{"formula": "conversion of adsorbed CH2C(C)CH2O and adsorbed oxygen into adsorbed CH2C(C)CHO and adsorbed OH on Ru(10-15)", "xc": "optB88-vdW//rev-vdW-DF2", "remark": "the same calculation in rev-vdW-DF2 missed its lab check", "activation barrier from the separately adsorbed reactants [eV]": 1.55}
{"formula": "N2H4* + Cl* → NH2NH* + HCl* on Mo(110) predosed to 5.3 Cl per nm²", "case": "slab cell with a surface area of 1.12 nm²", "xc": "RPBE//rev-vdW-DF2", "remark": "the layer rearranges into a higher form than its reference, and a lower one may exist", "activation barrier from the separately adsorbed reactants [eV]": 0.98}